{"formula": "amorphous InGaZnO4 of low density (5.53 g/cm³)", "case": "O atom (bonded to 1 In and 3 Zn; 2.37 Å from the defect) at an O vacancy holding one H (charge -1; as H on metal; the missing O was bonded to 1 In, 1 Ga and 2 Zn; nearest metals Zn at 1.9 Å, Ga at 1.9 Å, In at 2.3 Å, Zn at 2.4 Å and Ga at 3.5 Å)", "xc": "LAK on r²SCAN geometries", "remark": "such values missed their lab check; a learned potential made the glass; it may ionize in a larger cell; metals trap two of the electrons, and in HSE06 such forms are almost never as stable as charge +1; the sign means little, as η is near 1", "electric quadrupole coupling constant C_Q of the O-17 nucleus [MHz]": -0.63}